compound & symmetry & functional & volume [Å³ per atom] \\
\hline
trigonal SnGeTe₃ & P-31m & r2SCAN+rVV10 & 31.8 \\
orthorhombic SrMgN & Cmcm & r²SCAN & 22.6 \\
trigonal Hg₃AsF₆ & P-31m & r2SCAN+rVV10 & 15.9 \\
Ba3Cu4As4 & Immm & r²SCAN & 22.0 \\